Calculated properties

SrScP [P4/nmm, #129], substitutional boron on the phosphorus site, on 1 of 8 sublattice sites by PET-OMat-S (machine-learned potential) => substitution energy 3.01 eV
HgZnO2 [R-3m], (11-20) surface, 8.0 Å film by HSE06 => ionization potential 6.36 eV